DFT results

aqueous cleavage of the Si-O bond of SiH2(SiH3)-OH (a cluster model of silicon) by acid hydrolysis with H3O⁺, 3 further explicit waters, etchant at 1 mol/L, associative path by ωB97M-V/SMD//B3LYP-D4 (remark: this method missed its lab check; the change with temperature is unreliable; probably too high, as the hydronium must stay beside the bond) => Gibbs free energy barrier at 80 °C (largest rise from the reactants or any preceding minimum) 57.8 kJ/mol, lg(k/s⁻¹) per bond from Eyring theory at 80 °C and c(etchant) = 1 mol/L 4.3, Gibbs free energy barrier at 160 °C (largest rise from the reactants or any preceding minimum) 70.8 kJ/mol, lg(k/s⁻¹) per bond from Eyring theory at 160 °C and c(etchant) = 1 mol/L 4.4
the aqueous oxidation of the Si-Ge bond of SiF3-Ge(SiH3)3 (a cluster model of SiGe) by H2O2, 3 further explicit waters, etchant at 1 mol/L, multistep oxidation by ωB97M-V/SMD//B3LYP-D4 (remark: this method missed its lab check; the change with temperature is unreliable; ωB97M-V's barriers for Ge and SiGe are far above those from measured etch rates) => Gibbs free energy barrier at 80 °C (largest rise from the reactants or any preceding minimum) 67.6 kJ/mol, lg(k/s⁻¹) per bond from Eyring theory at 80 °C and c(etchant) = 1 mol/L 2.9
cleavage of the Ta–O bond by HF in water for the TaO(OH)$_2$-OTaO(OH)$_2$ cluster model of Ta$_2$O$_5$, 2 further explicit waters, etchant at 1 mol/L, a path on which the metal first binds the new group by ωB97M-V/SMD//B3LYP-D4 (remark: this method missed its lab check; the change with temperature is unreliable; the vibrations don't confirm a saddle; the metal has fewer neighbors than in many solids, so may react far more easily than its film; the metal may hold too few waters; ωB97M-V's barriers on metals are below measured ones; forms with a further bridge, which can be much lower, were left out) => Gibbs free energy barrier at 80 °C (largest rise from the reactants or any preceding minimum) 67.6 kJ/mol, lg(k/s⁻¹) per bond from Eyring theory at 80 °C and c(etchant) = 1 mol/L 2.9
the aqueous cleavage of the Hf-O bond of Hf(OH)F2-OHf(OH)3 (a cluster model of HfO2) by HF, 3 further explicit waters, etchant at 1 mol/L, a path on which the metal first binds the new group by ωB97M-V/SMD//B3LYP-D4 (remark: this method missed its lab check; the change with temperature is unreliable; the metal has fewer neighbors than in many solids, so may react far more easily than its film; the metal may hold too few waters; ωB97M-V's barriers on metals are below measured ones; forms with a further bridge, which can be much lower, were left out) => Gibbs free energy barrier at 80 °C (largest rise from the reactants or any preceding minimum) 63.2 kJ/mol, lg(k/s⁻¹) per bond from Eyring theory at 80 °C and c(etchant) = 1 mol/L 3.5
aqueous oxidation of the Si-Sb bond of SiF3-SbH2 (a cluster model of antimony-doped silicon) by peracetic acid, 3 further explicit waters, etchant at 1 mol/L, multistep oxidation by ωB97M-V/SMD//B3LYP-D4 (remark: this method missed its lab check; the change with temperature is unreliable) => Gibbs free energy barrier at 80 °C (largest rise from the reactants or any preceding minimum) 61.1 kJ/mol, lg(k/s⁻¹) per bond from Eyring theory at 80 °C and c(etchant) = 1 mol/L 3.8
cleavage of the Cd–Te bond by HF in water for the Cd(OH)(H$_2$O)$_2$-TeH cluster model of CdTe, 3 further explicit waters, etchant at 1 mol/L, a path on which the metal first binds the new group by ωB97M-V/SMD//B3LYP-D4 (remark: this method missed its lab check; the change with temperature is unreliable; the metal has fewer neighbors than in many solids, so may react far more easily than its film; the metal may hold too few waters; ωB97M-V's barriers on metals are below measured ones) => Gibbs free energy barrier at 80 °C (largest rise from the reactants or any preceding minimum) 65.8 kJ/mol, lg(k/s⁻¹) per bond from Eyring theory at 80 °C and c(etchant) = 1 mol/L 3.1
cleavage of the Zr–O bond by HF in water for the Zr(OH)$_3$-OZr(OH)$_3$ cluster model of ZrO$_2$, 4 further explicit waters, etchant at 1 mol/L, a path on which the metal first binds the new group by ωB97M-V/SMD//B3LYP-D4 (remark: this method missed its lab check; the change with temperature is unreliable; the metal has fewer neighbors than in many solids, so may react far more easily than its film; the metal may hold too few waters; ωB97M-V's barriers on metals are below measured ones; forms with a further bridge, which can be much lower, were left out) => Gibbs free energy barrier at 80 °C (largest rise from the reactants or any preceding minimum) 57.2 kJ/mol, lg(k/s⁻¹) per bond from Eyring theory at 80 °C and c(etchant) = 1 mol/L 4.4
W–O bond cleavage in WO$_2$(OH)-OWO$_2$OH (a cluster model of WO$_3$) by HF$_2$⁻ in aqueous solution, 4 further explicit waters, etchant at 1 mol/L, a path on which the metal first binds the new group by ωB97M-V/SMD//B3LYP-D4 (remark: this method missed its lab check; the change with temperature is unreliable; the metal has fewer neighbors than in many solids, so may react far more easily than its film; the metal may hold too few waters; ωB97M-V's barriers on metals are below measured ones; forms with a further bridge, which can be much lower, were left out) => Gibbs free energy barrier at 80 °C (largest rise from the reactants or any preceding minimum) 57.8 kJ/mol, lg(k/s⁻¹) per bond from Eyring theory at 80 °C and c(etchant) = 1 mol/L 4.3